## Cu-Au-Zn compound Cu2AuZn3 (Immm)
DFT-r2SCAN results
magnetic moment: 0.0 μ_B/atom

## Gd-Ga compound GdGa (Cmcm)
DFT-r2SCAN results
G-modulus: 41 GPa
modulus of elasticity: 101 GPa

## AgAsO3 (F-43m)
DFT-r2SCAN results
crystallographic density Dx: 6.79 g/cc
formation energy with respect to competing phases: 62 meV atom⁻¹
E_coh: 3.78 eV atom⁻¹

## Be3MgPo2Te2 (Pmm2), H interstitial
r²SCAN+rVV10, against HSE06's band edges results
deepest defect energy level (above the VBM or below the CBM, whichever is closer): 0.52 eV
depth of the donor charge transition level from the CBM: 1.74 eV
acceptor level position above Ev: 0.52 eV
formation energy of H_i⁺ at the VBM: 1.42 eV

## SrCa2Sn2O7 (strontium calcium tin oxide) (Cmc21)
r²SCAN+rVV10 results
formation energy per atom: -2.7 eV atom⁻¹

## Co4Ge3Si6Th7 (P-6)
DFT-r2SCAN results
theoretical E_gap: 0.0 eV

## SrMg4Te5 (strontium magnesium telluride) (P213)
r²SCAN+rVV10, with faces that a learned potential relaxed and DFT didn't results
E_f (5 nm NP, from slabs relaxed by MLIP, not DFT): -1.040 eV atom⁻¹

## AlGeNdO6Sr(1 0 0) (P4/n)
DFT-r2SCAN results
surface energy γ: 1.5 J/m²

## B2CoNiTaW (Pmn21)
DFT-r2SCAN results
magnetic moment: 0.0 μ_B/atom

## Ta-Au-Al compound TaAu4Al (Cmmm)
DFT-r2SCAN results
theoretical E_gap: 0.0 eV

## InGa3(BO3)4 (P21/c), (12-2) surface
r²SCAN+rVV10 results
electron affinity (semilocal DFT): 3.62 eV
ionisation potential from a semi-local functional: 8.25 eV

## LiGe2(AsO4)3 (R-3c)
r²SCAN+rVV10, averaged at 300 K results
avg. mh*: 2.06 m_e